| Formula | Symmetry | Case | Functional | Remark | Anisotropic ¹⁹⁵Pt hyperfine coupling constant b (A∥ = a + 2b) [MHz] |
|---|---|---|---|---|---|
| rutile GeO2 | P42/mnm, tetragonal | Pt substituting for Ge, charge +1, spin 1/2, about D2h symmetry, nucleus: Pt with 6 O at 1.91 to 1.95 Å, part of the defect and with the most spin | r²SCAN on HSE06 geometries | transition-metal guests' couplings missed their lab check; the orbital term is left out, and may be large; in a test radical the isotropic part was over 25% off the all-electron value | -159 |
| diamond cubic Si | Fd-3m, cubic | Pt-In pair (Pt_Si–In_Si), charge 0, spin 1/2, about Cs symmetry, nucleus: Pt with 3 Si at 2.32 to 2.34 Å and 1 In at 2.63 Å, part of the defect, 2.34 Å from the atom with the most spin | PBEsol on HSE06 geometries | transition-metal guests' couplings missed their lab check; the orbital term is left out, and may be large | 192 |